First-principles data

DFT-PBEsol run on Tb2Fe2CSi2 (C2/m), (010) surface, 3.9 Å film finished: density of states within about 0.2 eV of the Fermi level = 2.632 states/eV per atom, spin polarisation near the Fermi level = -71.70 %, largest spin moment on one atom = 5.748 μB
DFT-PBEsol run on Sc3Ni2Ga (P4/mmm), (101) surface, 12.0 Å film finished: density of states within about 0.2 eV of the Fermi level = 0.664 states/eV per atom
PET-MAD-S 1.6 (machine-learned potential) run on Cs2PbCl2At2 (I4/mmm), (100) surface, 8.5 Å film finished: surface energy = 0.16 J/m2
rev-vdW-DF2 run on Ru3Pt (P63/mmc) finished: density of states within about 0.4 eV of the Fermi level = 1.108 states/eV per atom
DFT (LDA) run on MgSn3O4 (I4mm), 2D form, 1 layer (remark: doubtful) finished: ionization potential = 3.66 eV
r²SCAN+rVV10 run on Ir4Ni5 (I4/mmm), (110) surface, 11.0 Å film finished: work function = 5.32 eV
DFT-r2SCAN run on Mg3Y3Ag2Zn (P31m) finished: density of states within about 0.4 eV of the Fermi level = 0.720 states/eV per atom
sX-LDA run on KSnH (Ama2), (100) surface, 7.0 Å film (remark: doubtful: it includes the strain energy of another functional's geometry) finished: surface energy = 0.29 J/m2